{"compound": "activated complex of the bimolecular gas-phase abstraction in which Si(CH₃)₄ and CH₃ react to form Si(CH₂)(CH₃)₃ and CH₄", "system": "reaction path with spin multiplicity 2", "method": "ωB97X-D3(BJ)", "bond-breaking C···H distance [Å]": 1.32, "bond order (Mayer) of the C–H bond undergoing cleavage": 0.52, "r(C–H) for the bond being formed [Å]": 1.38, "forming-bond C-H Mayer BO": 0.51}
{"compound": "Pt₂Al₃", "space_group": "P3̄m1", "system": "unsupported (101̄0) film with a thickness of 1.9 nm, made, 16-layer slab, Al-terminated on both sides", "method": "r2SCAN", "relaxed interlayer distance between layers 1 and 2 from the top [Å]": 1.196, "relaxed interlayer distance between layers 2 and 3 from the top [Å]": 1.207, "relaxed interlayer distance between layers 3 and 4 from the top [Å]": 1.162}
{"compound": "α-cristobalite SiO2(101) with 4.9 single silanols per nm²", "system": "reaction La-O-H* + InMe3 → La-O-InMe2* + CH4 (next cycle's ligand exchange; following O-H* + LaCp3 → O-La(C5H5)2* + CpH and then O-La(C5H5)2* + H2O → O-La(C5H5)(OH)* + CpH and then O-La(C5H5)(OH)* + H2O → O-La(OH)2* + CpH; the grafted La is bonded to two O and two OH of the surface), 1.63 nm² cell", "method": "transition-state theory on rev-vdW-DF2//r²SCAN+rVV10", "remark": "r2SCAN+rVV10 missed its lab check on barriers; a higher saddle may lie on the way; the reference surface relaxed to a lower form; the starting fragment isn't quite the equation's", "log10 of the reaction rate per free site (s⁻¹) from the gas phase at 1 Torr and 200 °C": 2.7, "log10 of the reaction rate per free site (s⁻¹) from the gas phase at 1 Torr and 300 °C": 2.3, "log10 of the reaction rate per free site (s⁻¹) from the gas phase at 1 Torr and 400 °C": 2.0, "lg(k/s⁻¹) for passage over the barrier from the adsorbed state at 100 °C": 1.5, "lg(k/s⁻¹) for passage over the barrier from the adsorbed state at 200 °C": 3.6, "lg(k/s⁻¹) for passage over the barrier from the adsorbed state at 300 °C": 5.0}
{"compound": "clean Si₀.₂₅Ge₀.₇₅(001)-2×1", "system": "band of the symmetric Si-H stretch of SiH3 bonded to Si (one mode per cell) at the reacting site after the step SiH4(g) → SiH3* + H* (at the two atoms of one dimer (bare Si and bare Si)), cell covering 2.5 square nanometres", "method": "r²SCAN+rVV10", "remark": "not checked against measurements; the product may have lower forms", "out-of-plane IR intensity per cell [km/mol]": 8.4}